## AlPd$_2$Ta [No. 123], -1% biaxial strain in the (001) plane
DFT (PBEsol) results
N(E) within ~0.2 eV of E$_F$: 0.618 states/eV per atom
average v$_F$: 5.076 10⁵ m/s
strain energy per atom: 2.067 meV per atom
mean in-plane stress (negative in compression): -2.110 GPa

## SeTe$_5$Zr$_3$ [No. 156]
rVV10 results
N(E) within ~0.2 eV of E$_F$: 0.297 states/eV per atom
G$_{VRH}$: 19.06 GPa
Hill-averaged Young's modulus: 47.26 GPa
C11: 71.82 GPa
C12: 16.79 GPa
C13: 14.94 GPa

## AlB$_2$N$_3$ [No. 119], at 3 GPa
PBEsol0 results
calculated minimum direct energy gap: 5.660 eV

## AgInMnTe$_3$ [No. 1], -1.5% biaxial strain in the (100) plane
DFT (PBEsol) results
net spin moment: 0.00 μ_B/atom

## CoGaHfRu [No. 216]
DFT (PBEsol) results
N(E) within ~0.2 eV of E$_F$: 0.128 states/eV per atom
G$_{VRH}$: 99.76 GPa
Hill-averaged Young's modulus: 258.3 GPa
C11: 337.9 GPa
C12: 145.5 GPa
C44: 102.2 GPa

## Sc2ZrO [Cmmm]
SevenNet-0 (machine-learned potential) results
remark: doubtful: it relaxed to a cell whose proportions differ from the given one's by over 8%
formation energy from the elements: -1.57 eV/atom

## AgAuBa$_2$Se$_2$Te$_4$Y$_2$ [No. 38]
r2SCAN meta-GGA results
average electron effective mass: 0.57 m_e

## BiCsNa$_2$ [No. 166]
HSE06 hybrid DFT results
atomic volume: 41.3 A^3/atom

## Cd$_3$LiPt$_4$ [No. 139]
r2SCAN+SOC results
N(E) within ~0.2 eV of E$_F$: 0.296 states/eV per atom

## MgAlIn2 [I-4m2]
HSE06 hybrid DFT results
bulk modulus B$_0$: 47 GPa

## BaCd$_2$O$_3$ [No. 71]
DFT (PBEsol) results
remark: without LO-TO splitting
highest Γ-point phonon frequency: 404 cm⁻¹

## In2Ga2Sb3As [P3m1], +3% biaxial strain in the (0001) plane, other dimensions held
MS-PBEl results
N(E) within ~0.2 eV of E$_F$: 0.090 states/eV per atom
mean in-plane stress (negative in compression): 2.817 GPa

## Ag$_4$BaGe$_2$Si$_2$Sr [No. 38], +4.5% biaxial strain in the (001) plane
WC results
N(E) within ~0.2 eV of E$_F$: 0.367 states/eV per atom

## MnRhSnTi [No. 216], on the lattice of TiMnRhGe
DFT (PBEsol) results
net spin moment: 0.00 μ_B/atom

## Cl$_6$Rb$_3$Y [No. 148]
r2SCAN+D3(BJ)-ATM results
average electron effective mass: 0.71 m_e

## NbTi2C2N [Amm2]
HSE06 hybrid DFT results
atomic volume: 10.6 A^3/atom